Q: What does HSE06 give for $\mathrm{Y_{La}}$ in A-La$_{2}$O$_{3}$ (charge -1, spin 1/2, about Cs symmetry, nucleus: La with 7 O at 2.37 to 2.86 Å, with the most spin) (remark: hardly checked against measurements for such a metal; the defect's images may have set the spin's place; the orbital term is left out, and may be large; the isotropic part lacks core polarization)?
A: The principal ¹³⁹La hyperfine value (smallest in size) is 0.72 MHz, the principal ¹³⁹La hyperfine value (middle in size) is -12.9 MHz and the principal ¹³⁹La hyperfine value (largest in size) is -15.2 MHz.